DFT results

crystal	space group	system	functional	remark	result
Si₂H₆* -> SiH₃SiH₂* + H* on RhSi(011) with the MnP structure, Si-terminated, in the b < a < c setting	-	-	harmonic transition-state theory on r2SCAN+rVV10//rev-vdW-DF2	the same calculation in rev-vdW-DF2 missed its lab check on barriers; an adsorbate has partly split; no saddle, as the path falls straight to the products	common logarithm of the rate constant of the back reaction in s⁻¹ per site, at 300 °C and unit coverages 2.1
gaseous SbOBr2	-	name: dibromooxoantimony	ωB97M-V without VV10//ωB97X-D3(BJ)	not checked against measurements	mean static electronic polarizability ⟨α⟩ 13.7 Å^3
H-passivated Ge(100)-2×1 surface made up of H–Ge–Ge–H dimers	-	band of the Ge-H stretch of GeH bonded to three Ge (one mode per cell) at the reacting site after the step Ge-H* + HfCl4 → Ge-HfCl3* + HCl, cell area 1.3 nm²	rev-vdW-DF2	the product may have lower forms	harmonic frequency ω 1952 cm⁻¹
second transition state in the aqueous cleavage of the Si-O bond of Si(OSiH3)2(CH3)-OSiH3 (a cluster model of a low-k organosilicate) by water (helped by NH4⁺)	-	3 further explicit waters, etchant at 1 mol/L, associative path; at this point: Si-O breaks and H transfer	ωB97M-V/SMD//B3LYP-D4	-	WBI(Si–O_leaving) 0.41; IAO atomic charge at the Si centre 1.76 e; IAO charge on the leaving O -0.94 e
first transition state (TS1) in the aqueous reaction of H2O with Si(OH)₃-OSi(OH)₃ (SiO₂ model cluster, Si-O bond cleavage)	-	4 further explicit waters, in pure water, associative path; at this point: Si-O forms and 2 H transfers	ωB97M-V/SMD//B3LYP-D4	-	WBI(Si–O_leaving) 0.56; IAO atomic charge at the Si centre 1.87 e; IAO charge on the leaving O -1.04 e; WBI of the forming Si–O bond 0.51
amorphous InGaZnO₄ quenched at 3 K/ps	-	Zn atom (bonded to 4 O at 1.97 to 2.09 Å), quenched sample no. 8, free of defects	LAK on r2SCAN geometries	such values missed their lab check; a learned potential made the glass	⁶⁷Zn NMR quadrupolar coupling parameter C_Q 35.2 MHz
Ru(0001) with adsorbed Ru(PF₂)(PF₃)₂	-	-	rev-vdW-DF2	this method missed its lab check	formation energy (reference phases: Ru(s), HF(g), PH₃(g), H₂(g)) -7.58 eV
elementary step N(CH₃)₂* + * → CH₃NCH₂* + H* on Mo(111)	-	-	r2SCAN+rVV10//rev-vdW-DF2	not checked against measurements	reaction energy with each species adsorbed separately -0.33 eV
3C-SiC	-	lanthanum hopping between interstitial positions, path: the lowest for long-range travel, charge +3	HSE06	not checked against measurements	migration barrier Em 3.30 eV; migration volume (positive if pressure raises the barrier) 0.4 Å^3; strain derivative of the migration barrier for biaxial strain in the (001) plane (tensile positive), minimum over orientations -98 meV/%; biaxial strain sensitivity of the activation energy for migration, (001) plane, tension positive, signed maximum over orientations 172 meV/%; minimum strain derivative of the migration barrier over orientations, uniaxial stress along [110] (tensile strain positive) -52 meV/%; highest change in migration barrier per unit tensile strain over all orientations, uniaxial stress along [110] 207 meV/%
In substituting for one Si atom at a depth of 0.4 Å in Si-terminated TaSi₂(101̄2)	-	-	RPBE on rescaled rev-vdW-DF2 geometries	the same calculation in rev-vdW-DF2 missed its lab check on pure metals	E_subst for In replacing Si, with μ(In) = E(InH₃, gas) − (3/2)E(H₂, gas) and μ(Si) = E(solid Si) per atom -1.47 eV; segregation energy E_seg with respect to the same type of site at a depth of 4.2 Å (negative if this site is favoured) -1.88 eV
5-layer stack of MoS2 in AbA BcB CbC AcA CaC stacking	-	registry given bottom first, anions in caps	r2SCAN+rVV10	not checked against measurements	calculated bandgap 1.10 eV
In-Ga-Zn oxide (amorphous, 5:1:3 metal atomic ratio)	-	H atom (neighbours Zn at 1.72 Å (which has 4 O), In at 1.97 Å (5 O); nearest O at 2.50 and 2.63 Å) at interstitial H (charge -1; as H on metal; nearest metals Zn at 1.7 Å, In at 2.0 Å, In at 3.0 Å, Zn at 3.1 Å and In at 3.5 Å)	r2SCAN	such values missed their lab check, which had only other elements; a learned potential made the glass; usually not the lowest form at this charge	nuclear quadrupole coupling constant C_Q of ²H 0.038 MHz; EFG asymmetry parameter η 0.80
m-HfO₂	-	fluorine on the oxygen site paired with an oxygen-site vacancy, at O sites with 3 Hf neighbors (average 2.08 Å) and 3 Hf neighbors (average 2.08 Å), spin moment 1 μB in the +2 charge state and 0 μB in the +1 charge state, with the +1 charge state in a metastable structure	HSE06	the pair isn't bound at some charges; such barriers missed their lab check, and real ones can be far lower	classical e⁻ capture barrier (CCD curve crossing, q_initial = +2) 0.17 eV; Marcus-theory energy barrier to electron capture, initial charge +2 0.12 eV
dissociative (e,2e) reaction of gas-phase CH₂BrI leading to neutral CH₂Br and the I⁺ ion	-	-	r2SCAN-D4//ωB97X-D3(BJ)	-	thermodynamic threshold (T = 0 K) 12.36 eV
rearranged form of amorphous Si3N4 with F and NH, after replacing 0.9 N per nm² by 3 F each	-	reaction N(surface) + 3 HF(g) → 3 F(surface) + NH3(g), 1.16 nm² surface cell	RPBE//r2SCAN+rVV10	not checked against measurements; its edge-sharing tetrahedra may be unusually reactive; one patch of a glass that a learned potential made	ΔEr averaged over coverage from 0 to this value -3.89 eV
CsCl-type RuAl(110) / CsCl-type RhAl(110) junction	-	ordered bottom → top, strained ≤0.1%, close-packed directions in parallel	r2SCAN	this method missed its lab check; an idealized interface; it has moments that may be an artifact	work of adhesion between RuAl (bottom) and RhAl (top) 4.75 J/m2
the gas-phase ion-pair formation e⁻ + CaF → Ca⁺ + F⁻ + e⁻	-	-	B2GP-PLYP-D3(BJ)//ωB97X-D3(BJ)	not checked against measurements	thermodynamic threshold (T = 0 K) 8.07 eV
neutral H atom interacting with a neutral C atom in vacuum	-	most stable electronic state found	scalar-relativistic r2SCAN	-	energy of the second-lowest electron configuration found relative to the lowest at r = 0.45 Å 0.17 eV; energy of the second-lowest electron configuration found relative to the lowest at r = 0.5 Å 0.19 eV; energy of the second-lowest electron configuration found relative to the lowest at r = 0.6 Å 0.18 eV; energy of the second-lowest electron configuration found relative to the lowest at r = 0.7 Å 0.14 eV; energy of the second-lowest electron configuration found relative to the lowest at r = 0.8 Å 0.06 eV; energy of the second-lowest electron configuration found relative to the lowest at r = 0.9 Å 0.04 eV
the gas-phase reaction ZrI → Zr + I	-	-	PBE0-D3(BJ)	spin-orbit coupling is treated only roughly	d_reactant(Zr-I), leaving ligand 2.719 Å; total Wiberg-Mayer bond order to the leaving ligand 1.10; relaxed force constant of the bond that breaks 140 N/m; Σq_Bader over the atoms of the leaving ligand, reactant state -0.63 e; electronic bond dissociation energy without fragment relaxation 378 kJ mol⁻¹
short-circuited SrMoO₃(001)/wurtzite AlN(0001)/SrMoO₃(001) capacitor with MoO₂-terminated electrodes	-	8 cation planes thick, cubic perovskite SrMoO3 strained to fit the film, single domain, at the interface that the polarization points toward	r2SCAN+rVV10	not checked against measurements; an electrode reconstructed; an interface reacted	interlayer spacing between the last cation layer of the film and the first electrode layer 2.24 Å; out-of-plane buckling of the electrode's atomic layer adjacent to the film 1.70 Å; QTAIM charge per unit area on the closer half of the electrode -6.21 e/nm²; ⟨q_Bader⟩ of the film's outermost N atoms -2.38 e; Δz_max of the film's N beyond its outermost cations -0.46 Å
electron-induced dipolar dissociation of gaseous V(OH)₃ into V(OH)₂⁺ and OH⁻	-	-	r2SCAN-D4//ωB97X-D3(BJ)	not checked against measurements	thermodynamic threshold (T = 0 K) 10.12 eV
a-InZnO (In:Zn = 2:1)	-	O atom (bonded to 3 In and 1 Zn; 1.97 Å from the defect) at an O vacancy (charge +2; the missing O was bonded to 3 In and 1 Zn; nearest metals Zn at 1.9 Å, In at 2.1 Å, In at 2.4 Å, In at 2.9 Å and In at 3.3 Å)	HSE06 on r2SCAN geometries	such values missed their lab check; a learned potential made the glass; includes a lasting rearrangement of the glass	NQCC C_Q for ¹⁷O -3.01 MHz
aqueous oxidation of the Si-C bond of SiF3-CH3 (a cluster model of a low-k organosilicate) by HO2⁻	-	3 additional explicit water molecules, 1 M etchant, stepwise oxidation	PBE0-D3(BJ)/SMD//B3LYP-D4	this method missed its lab check; no saddle was found, so a constrained structure stands in for it; in ωB97M-V/SMD it lies below a neighboring minimum, so is no barrier from that side; a structure keeps a stray imaginary mode	ΔG of TS1 for Si-O bond formation at 25 °C with respect to the separate reactants 23.6 kJ mol⁻¹
hexagonal Re	P6₃/mmc, #194	bound vacancy–hydrogen pair, H coordinated by 3 Re	PBEsol on rescaled r2SCAN geometries	-	binding energy of interstitial hydrogen to the vacancy excluding ZPE (positive for attraction) 0.41 eV; trapping energy of interstitial hydrogen at the vacancy (positive if trapping is favourable, including r2SCAN zero-point energy) 0.37 eV
CH3CH2OH adsorbed on Ni(111)	-	-	rev-vdW-DF2	-	d(O_ads–Ni_surf), shortest 2.11 Å; d_max(C-H) within the adsorbate 1.11 Å; d_C–C of the adsorbed species 1.51 Å; d_C–O of the adsorbed species 1.46 Å; d_O–H of the adsorbed species 0.98 Å
single Mo adatom on Si(100)-(2×1), with one NH2 and one H on each dimer, and every NH2 on the same side of the row	-	including reactive configurations with the surface	HSE06+D3(BJ)//r2SCAN+rVV10	the same calculation in r2SCAN+rVV10 missed its lab check; may include a change of the surface itself; an atom lies within the surface; it reacts with the surface, and a lower structure may well be missing	energy released on adsorbing a free atom from vacuum (positive if exothermic) 3.23 eV
elementary step CHNH* + * → HCN* + H* on Co(0001)	-	-	RPBE//rev-vdW-DF2	-	activation barrier relative to the adsorbed reactant 1.17 eV
(103)[010] symmetric tilt GB in C11b-structured MoSi₂	-	-	RPBE	not checked against measurements	specific grain boundary energy 0.711 J/m2
TiN	Fm-3m	free-standing 1.2 nm thick (110) film, 8 atomic layers	r2SCAN	not checked against measurements	energy ΔE above the bulk crystalline phase (T = 0 K) 0.293 eV/atom; (E − E_bulk)/A at 0 K (A the nominal surface area) 2.97 J/m2
hexafluoroacetylacetone (enol) adsorbed on bare α-Al2O3(0001)	-	coverage 0.73 per nm², reacted: split into C5HO2F6 (on Al) and H (on O), 1 O-H bond opened	ωB97M-V//r2SCAN+rVV10	not checked against measurements; other products may be lower	reactive adsorption energy from the gas (negative if exothermic) -3.01 eV
LaCl₃(101̄0)	-	reaction La* + 3 Cl* + 3 CH4(g) → La vacancy + La(CH3)3(g) + 3 HCl(g) at a top La atom (originally bonded to 8 Cl), 1.96 nm² surface cell	RPBE//r2SCAN+rVV10	r2SCAN+rVV10 missed its lab check on which materials etch	overall energy of reaction per atom etched 10.26 eV
fluorine-on-oxygen substitutional defect in amorphous indium-gallium-zinc oxide (In:Ga:Zn molar ratio of 1:1:2)	-	O site, defect-free cell: d(O–In) = 2.04, 2.17 Å, d(O–Zn) = 2.07, 2.10 Å	HSE06	a learned potential made the glass; not checked against measurements; one site in one model	(-/+) CTL below the CBM -0.14 eV